First-principles data

TaCu2NaS4 in Ama2, no. 40 | r²SCAN | cohesive energy with SOC 4.41 eV per atom
Au3AgSc in Cm, no. 8 | r²SCAN | avg. Bader vol. (Sc) 10.3 Å3 | avg. Bader vol. (Ag) 16.9 Å3 | avg. Bader vol. (Au) 20.4 Å3
CrI2·2H2O in C2/m | r2SCAN+U+rVV10 | electron effective mass mn* (density of states) 1.9 mₑ | effective density of states for electrons at T = 300 K 6.7e+19 per cm³ | spacing of the two lowest conduction bands in the spin channel of the CBM 3.24 eV | absolute energy difference between the majority- and minority-spin conduction band edges 1.79 eV | hole eff. mass 1.3 mₑ | hole density-of-states effective mass 4.1 mₑ
MgRh4Zn2Ga in P4/mmm | r²SCAN | E_f -0.58 eV per atom
P4N3Cl11 in R3 | r2SCAN+rVV10 | average volume per atom 25.5 Å³/atom
C15H19BBr2Fe in P-1, no. 2 | r2SCAN+rVV10 | avg. Bader vol. (Fe) 10.1 Å3 | avg. Bader vol. (B) 3.9 Å3 | avg. Bader vol. (C) 9.9 Å3 | avg. Bader vol. (H) 6.8 Å3 | avg. Bader vol. (Br) 37.3 Å3
RuCo7 in Fm-3m, no. 225 | r²SCAN | volume magnetization μ0M 1.85 T | DOS spin polarization at EF -45 %
Pd3BaP2 in C2/m, no. 12 | r²SCAN | g(EF) 0.51 per eV per atom
Y3HfP4 in Cmmm | r²SCAN | interband contribution to ε2 at 0.5 eV 2.1 | interband contribution to ε2 at 0.75 eV 1.2 | interband contribution to ε2 at 1 eV 0.81 | interband contribution to ε2 at 1.25 eV 3.9 | interband contribution to ε2 at 1.5 eV 6.0 | interband contribution to ε2 at 2 eV 7.4
AuCuPd4 in P4/mmm, no. 123 | r²SCAN | interband contribution to ε2 at 3 eV 10 | interband contribution to ε2 at 5 eV 5.4
PuNpK2N4 in P2/m, no. 10 | r2SCAN shifted to the HSE06 gap | static refractive index n(0) 2.83 | high-frequency dielectric constant 8.01 | n(589 nm) 3.10 | long-wavelength Δn 1.062 | birefringence Δn at 589 nm 1.149 | photon energy at which the direct absorption coefficient reaches 1 μm⁻¹ 1.40 eV
RuBi2LiO6 in P2_1/c, no. 14 | r²SCAN | average net Bader charge per Li atom 0.91 e | average net Bader charge per Bi atom 2.01 e | average net Bader charge per Ru atom 2.03 e | average net Bader charge per O atom -1.16 e
Cs2PaNpS4 in P2/m | r2SCAN+rVV10 | Pa spin moment magnitude (with SOC) 1.02 μ_B | Np spin moment magnitude (with SOC) 3.57 μ_B
CuRh3Y2Si4 in P-4m2, no. 115 | r²SCAN | spectral extent of optical hyperbolicity 0.00 eV | average interband ε₂ between 800 and 2500 nm 43
TlAg2SrCl8 in P2/m | HSE | calculated VBM–CBM gap 0.66 eV
CdAmCsPo3 in Cmcm, no. 63 | r2SCAN+rVV10 | EFG Vzz (Cs) 1.91 ×10²¹ V/m² | Cs quadrupolar asymmetry parameter ηQ 0.20 | abs(CQ) for Cs 0.158 MHz | highest ν_NQR(Cs) 0.034 MHz | EFG Vzz (Cd) -4.27 ×10²¹ V/m² | Cd quadrupolar asymmetry parameter ηQ 0.36
K2HgSnSe4 in I-42m | r2SCAN+rVV10 | splitting of the top two valence bands 0.00 eV
BaSn4P6O24 in R-3, no. 148 | r²SCAN | bulk-to-shear modulus ratio 1.30 | longitudinal sound velocity 5.79 km s⁻¹ | vt 3.57 km s⁻¹ | average speed of sound 3.94 km s⁻¹ | Debye temperature (ΘD) 491 K | minimum lattice thermal conductivity κ_min 1.3 W m-1 K-1
SnAlCa in P6_3/mmc, no. 194 | r²SCAN | L* value 80 | a* -1 | CIELAB yellow-blue coordinate b* 0.00 | chroma (C*ab) 1
AgMg16Ba2 in R3m, no. 160 | r²SCAN (remark: metallic, and in good metals electrons carry most of the heat) | bulk-to-shear modulus ratio 1.52 | longitudinal sound velocity 4.92 km s⁻¹ | vt 2.91 km s⁻¹ | average speed of sound 3.23 km s⁻¹ | Debye temperature (ΘD) 324 K | minimum lattice thermal conductivity κ_min 0.68 W m-1 K-1
MoNb2Hf in Immm, no. 71 | r²SCAN | spectral extent of optical hyperbolicity 0.00 eV | average interband ε₂ between 800 and 2500 nm 35
Ga4Co3Zr2 in Fmmm, no. 69 | r²SCAN | average net Bader charge per Zr atom 1.46 e | average net Bader charge per Co atom -0.59 e | average net Bader charge per Ga atom -0.29 e
Rb4O6 in Fdd2, no. 43 | r²SCAN (remark: metallic, and in good metals electrons carry most of the heat) | bulk-to-shear modulus ratio 3.06 | longitudinal sound velocity 3.24 km s⁻¹ | vt 1.54 km s⁻¹ | average speed of sound 1.74 km s⁻¹ | Debye temperature (ΘD) 191 K | minimum lattice thermal conductivity κ_min 0.48 W m-1 K-1
Mg5NiPd2In2 in P4/mbm | r²SCAN | number of 5p electrons per indium atom in filled states 2.7 | In 5p-band center vs. EF (occupied states) -2.97 eV